Simulation summary

crystal; functional; remark; bond dissociation energy at 0 K [eV]
GeF(OH)₃ → GeF(OH)₂ + OH (gas phase); ωB97M-V//ωB97X-D3(BJ); not checked against measurements; 4.39